Simulation summary

Q: What does TASK on r²SCAN geometries give for InP (F-43m) with C on 3.7% of the In sites (7.3×10²⁰ cm⁻³) (periodic array of neutral dopants, at the undoped r2SCAN+rVV10 lattice, site symmetry 3m, no spin-orbit coupling) (remark: not checked against measurements; another form is close in energy, and other methods may prefer it; one dopant per cell can't show mixed charge states)?
A: The number of itinerant carriers in the host bands per dopant is 0.00.

Task: estimate the r²SCAN result for SnO2:S (P42/mnm, 2.08% of the O sublattice, [S] = 1.1×10²¹ cm⁻³) (periodic array of neutral dopants, at the undoped r2SCAN lattice, site symmetry m, no spin-orbit coupling) (remark: not checked against measurements; another form is close in energy, and other methods may prefer it).
Answer: number of itinerant carriers in the host bands per dopant 0.00

Q: What does LAK on r²SCAN geometries give for InAs (F-43m) with Tl on 3.12% of the In sites (5.6×10²⁰ cm⁻³) (periodic array of neutral dopants, at the undoped r2SCAN+rVV10 lattice, no spin-orbit coupling) (remark: not checked against measurements)?
A: The number of itinerant carriers in the host bands per dopant is 0.00.

Task: estimate the TASK on r²SCAN geometries result for a 3C-SiC crystal (F-43m) with 1.5×10²¹ germanium atoms per cubic centimeter incorporated on 3.12% of its carbon sites (periodic array of neutral dopants, at the undoped r2SCAN lattice, no spin-orbit coupling) (remark: not checked against measurements).
Answer: number of itinerant carriers in the host bands per dopant 0.00

Q: What does HSE06 on r²SCAN geometries give for Si (Fd-3m) with Pb on 3.12% of the Si sites (1.5×10²¹ cm⁻³) (periodic array of neutral dopants, at the undoped r2SCAN lattice, no spin-orbit coupling) (remark: not checked against measurements)?
A: The number of itinerant carriers in the host bands per dopant is 0.00 and the computed host bandgap before doping is 1.142 eV.

Q: What does LAK on r²SCAN geometries give for GaAs (F-43m) with C replacing 3.12% of the Ga atoms (6.9×10²⁰ cm⁻³) (periodic array of neutral dopants, at the undoped r2SCAN lattice, no spin-orbit coupling) (remark: not checked against measurements; one dopant per cell can't show mixed charge states)?
A: The number of itinerant carriers in the host bands per dopant is 0.00.

Task: estimate the LAK on r²SCAN geometries result for Sn-doped 4H-SiC (P6₃mc, 1.3×10²¹ cm⁻³, 2.78% of Si sites substituted) (periodic array of neutral dopants, site beside 4 C (hexagonal), at the undoped r2SCAN lattice, site symmetry 3m, no spin-orbit coupling) (remark: not checked against measurements; another form is close in energy, and other methods may prefer it).
Answer: number of itinerant carriers in the host bands per dopant 0.00

Task: estimate the LAK on r²SCAN geometries result for 4H-SiC (P63mc) with Ga on 1.56% of the C sites (7.6×10²⁰ cm⁻³) (periodic array of neutral dopants, site beside 4 Si (hexagonal), at the undoped r2SCAN lattice, site symmetry 3m, no spin-orbit coupling) (remark: not checked against measurements; another form is close in energy, and other methods may prefer it; one dopant per cell can't show mixed charge states).
Answer: number of itinerant carriers in the host bands per dopant 0.00